First-principles data

1. C4H10N4O2 in P-1: rVV10 (remark: doubtful: the cell isn't fully relaxed) directionally averaged hole effective mass (harmonic mean) 5.967 m_e